DFT results

[DFT (PBEsol)] LaCoNb2O7Br (P4/mmm): net moment = 0.25 μB/atom
[DFT-LDA] UCuSb (P6_3/mmc): net moment = 0.70 μB/atom
[HSE06 hybrid DFT] FeCuC5N6O (I4mm), -0.8% biaxial strain in the (110) plane: net moment = 0.07 μB/atom
[PBEsol+SOC] Hf2FeIr3 (Cmmm): net moment = 0.34 μB/atom
[HSE06 hybrid DFT] Fe3ZnCd2 (P4/mmm): net moment = 1.45 μB/atom
[r²SCAN+rVV10] CeCoSi (P4/nmm), +1.5% strain along [001], no Poisson relaxation: net moment = 0.42 μB/atom
[HSE06+D3(BJ)] Ti2VSSe5 (P3m1), +3% shear strain between [11-20] and [1-100]: net moment = 0.13 μB/atom
[r2SCAN meta-GGA] HfMn2Ga5 (I4/mmm), in the ferromagnetic phase: net moment = 0.77 μB/atom
[HSE06 hybrid DFT] MnCo3Pt2Ni2 (P-4m2): net moment = 1.52 μB/atom
[r2SCAN meta-GGA] U3Sb4 (I-43d), under biaxial strain of +0.8% in the (111) plane: net moment = 0.92 μB/atom; vs experimental value: unstrained U3Sb4 (Th3P4 type, I-43d): saturation moment per atom 0.686 μB
[DFT-LDA] Co7Al (Fm-3m), under biaxial strain of -0.8% in the (001) plane: net moment = 1.15 μB/atom
[vdW-DF-cx] FePtPd3Ir3 (Pmm2): net moment = 0.43 μB/atom
[HSE06 hybrid DFT] HfFe2Pd9 (P4/mmm), +2% biaxial strain in the (110) plane, other dimensions held: net moment = 0.76 μB/atom
[DFT (PBEsol)] Fe2PtMn2Ni2 (C2/m): net moment = 1.86 μB/atom
[r2SCAN meta-GGA] USbAs (P4/nmm): net moment = 0.61 μB/atom
[DFT (PBEsol)] TlPrCdSe3 (Cmcm), in the unit cell of CsPrCdSe3: net moment = 0.33 μB/atom